Computed values

We ran HSE06@PBE on a sheet of HfZrSeS5 (Pm) (1 layer) (remark: doubtful: the step to a band edge, which was taken from another method's bands, may not hold here) and found that its electron affinity is 4.30 eV. We ran HSE on a 2D sheet of GaTe and found that its electron affinity is 3.32 eV. We ran DFT-LDA on the (10-10) surface of wurtzite MgTe (P6_3mc) (4.0 Å film) and found that its electron affinity is 3.36 eV. We ran LAK on the (110) surface of Li4NH (I4_1/a) (6.8 Å film) and found that its electron affinity is 1.57 eV. When a 2D sheet of ordered SnSe1.25S0.75 (Cm) (1 layer) is calculated with rVV10 (remark: doubtful), the electron affinity is 5.38 eV. In experiments on SiO2 (amorphous), the electron affinity is 0.9 eV (298 K). When the (010) surface of SiO2 (Cc) (13.2 Å film) is calculated with BLYP+D3(BJ), the electron affinity is 4.71 eV. When a 2D sheet of HfSSe (Cm) (2 layers) is calculated with r²SCAN, the electron affinity is 5.06 eV. We ran GGA-PBE on the (10-10) surface of LiAuF6 (R-3) (5.8 Å film) and found that its electron affinity is 7.23 eV.